According to HSE06 ΔSCF, a Si atom (bonded to 1 O at 1.68 Å and 3 Si at 2.36 to 2.39 Å; 1.7 Å from the defect's centre; 2.5 Å into the Si from the interface) at a regular Si-Si bond with added 2 H (charge 0; 1.3 Å into the Si from the interface) in a stack of SiO2 film on the Si(001) substrate in model 2 (remark: atoms' shifts narrowly missed their lab check; one small model of the interface; atoms move off their sites; the named bond stays whole, and another breaks; the frozen core made Si's shifts 12% too large in test molecules) has a XPS binding-energy shift of Si 2p from the same atom's defect-free value of -0.05 eV.